First-principles data

We ran LAK + Boltzmann transport with a constant relaxation time on CaIr3Si7 (R-3c) (DFT-r2SCAN optimised crystal structure) (remark: the same calculation in r2SCAN missed its lab check on Hall coefficients for a constant mean free path) and found that its low-field Hall coefficient R_0 for H ∥ a at T = 295 K is 4.54 ×10⁻¹⁰ m³/C, its low-field ordinary R_H (295 K, H ∥ c) is 8.20 ×10⁻¹⁰ m³/C and its ordinary Hall coefficient R_0 in the weak-field limit at 295 K, averaged over directions (negative for electron-like carriers) is 5.76 ×10⁻¹⁰ m³/C.